DFT results

- Hg3OCl2 (space group P-1, no. 2): r²SCAN+rVV10 shifted to the HSE06 gap optical absorption edge at 1 μm⁻¹ (direct transitions only) 3.07 eV, calculated absorption edge offset above Eg 0.09 eV, optical absorption edge at 10 μm⁻¹ (direct transitions only) 3.19 eV, α_dir(589 nm) 0.00 per μm, ideal solar conversion efficiency of a 0.5 micron thick PV cell without phonon-assisted absorption 3.6 %